Simulation summary

Crystal & Symmetry & Case & Theory & Remark & Result \\
\hline
YCuS2(001) & P2_12_12_1 & d_slab = 12.4 Å & LDA & doubtful: it includes the strain energy of another functional's geometry & surface energy 0.8 J/m^2 \\
HfZr4Zn5 & P4/mmm & (110) surface, 7.0 Å film & PBEsol & - & surface energy 1.9 J/m^2 \\
MnFeRh4Al2 & P4/mmm & - & PBEsol & - & DOS near EF (about ±0.4 eV) 0.535 states/eV per atom; spin polarization around the Fermi energy -21.01 %; maximum site-projected spin moment 3.628 μB \\
Mn2Fe3Ni2 & C2/m & (100) surface, 9.9 Å film & HSE06 & not the ground state & DOS near EF (about ±0.2 eV) 0.344 states/eV per atom; spin polarization around the Fermi energy -37.54 %; maximum site-projected spin moment 3.775 μB \\
Ta3W2Mo3(010) & Immm & d_slab = 6.7 Å & r²SCAN+SOC & doubtful: it includes the strain energy of another functional's geometry & surface energy 3.2 J/m^2 \\
La2AgAl7 & P-4m2 & - & BLYP & - & DOS near EF (about ±0.4 eV) 0.400 states/eV per atom \\
RhPt4 & R-3m & - & r2SCAN & - & unit cell dimension a 2.767 Å; c lattice constant 33.92 Å; mass density 19.57 g/cm^3; mean NN distance 2.734 Å; minimum nearest-neighbour distance 2.712 Å \\
TaPt2(110) & Immm & d_slab = 11.4 Å & r2SCAN & - & DOS near EF (about ±0.2 eV) 0.460 states/eV per atom \\